Simulation summary

HSE06 run on o-HfO2 (No. 29), W_Hf, charge -3, spin 1/2, about C1 symmetry, nucleus: O with 1 W at 2.03 Å and 3 Hf at 2.04 to 2.86 Å, 2.03 Å from the atom with the most spin (remark: the electron may be partly the host's own) finished: ¹⁷O A_iso = 1.18 MHz, electron–nuclear dipolar coupling constant T for ¹⁷O (A∥ = A_iso + 2T) = -6.83 MHz, atomic spin population (Voronoi partitioning) = 0.054 electrons, atomic p spin population ρ_p (PAW sphere) = 0.018 electrons